Calculated properties

According to transition-state theory on r2SCAN+rVV10 (no better than guessing on published processes), the initial uptake of bis(ethylcyclopentadienyl)ruthenium after the inhibitor butylphosphonic acid (100 Pa; a full layer wherever it stays) on Cu2O(100) with 5.6 bridging OH per nm² (a model of copper's native oxide) versus methylated amorphous SiO2 (a model of SiOCH), with 2.8 Si-CH3 and 1.4 OH per nm² (precursor at 10 Pa) (remark: this method missed its lab check on sticking probabilities; first steps on ideal surfaces, not a film's selectivity; one patch of a glass that a learned potential made; the slab may have a lower form; this approach missed its lab check on selectivity; uptake on oxidised Cu is rough) has a log₁₀ of the uptake-rate ratio of oxidized Cu to SiOCH at 150 °C of -79.7, a log₁₀ of the uptake-rate ratio of oxidized Cu to SiOCH at 250 °C of -64.4 and a log₁₀ of the uptake-rate ratio of oxidized Cu to SiOCH at 350 °C of -53.9.